clean Mo(110) vs. amorphous HfO2 with 6.7 OH/nm², initial uptake of tetrakis(dimethylamido)hafnium after the inhibitor 3-hexyne (100 Pa; a layer with a one-molecule gap in each cell wherever it stays), precursor pressure at the surface 10 Pa
functional: transition-state theory on rev-vdW-DF2//r2SCAN+rVV10 (no better than guessing on published processes)
remark: this method missed its lab check on sticking probabilities; first steps on ideal surfaces, not a film's selectivity; one patch of a glass that a learned potential made; this approach missed its lab check on selectivity; uptake on Mo(110) is rough
lg of the substrate-to-substrate uptake rate ratio, Mo(110) divided by HfO2, T = 150 °C: -8.7
lg of the substrate-to-substrate uptake rate ratio, Mo(110) divided by HfO2, T = 250 °C: -9.0
lg of the substrate-to-substrate uptake rate ratio, Mo(110) divided by HfO2, T = 350 °C: -8.9